First-principles data

Compound  Symmetry  Case  Method  Result
HgLiB3O6  P2_1/c, no. 14  -  a learned potential, on a structure that the potential relaxed and DFT didn't  mean atomic volume of the structure optimised with a machine-learned potential and not with DFT 10.85 Å3/atom; MLIP formation energy (MLIP-relaxed structure, no DFT relaxation) -2.276 eV per atom; energy relative to competing phases from a machine-learning potential, on a geometry optimized with the potential but not with DFT 40 meV/atom
AcBaTe2  R-3m, no. 166  -  r²SCAN+rVV10  energy width ΔE of the transparent range above the lowest plasmon resonance 1.37 eV; bandwidth of hyperbolic dispersion 0.00 eV; C*_ab 18; CIELAB lightness 38; a* (+ red, − green) -3; CIELAB b* -17
Zn3CuTa2  R-3m, no. 166  -  r²SCAN  volume per atom 14.3 Å3/atom
RhSbAs  P2_1/c, no. 14  gap: own, wavelength: 589, thickness: 500  r²SCAN  theoretical energy of the absorption threshold above the fundamental gap 0.14 eV; theoretical Kane energy at the minimum direct band gap 0.17 eV; polarization-dependent absorption edge shift 0.25 eV; optical absorption coefficient α at 589 nm 38.72 per μm; photovoltaic efficiency limit for an absorber thickness of 500 nm 9.7 %; index of refraction at 589 nm 5.27
Cs2ZrO3  Cmcm  -  HSE  theoretical VBM–CBM gap 5.42 eV
Sc2OCl2  R-3m  -  r²SCAN+rVV10, from the optical spectrum  intraband plasma energy ħω_p 0.85 eV
K4H4O  R3m, no. 160  -  r²SCAN  E_g^dir (r2SCAN starting bands) 3.75 eV
orthorhombic KH2AsO4  -  -  HSE  theoretical minimum direct band gap 6.14 eV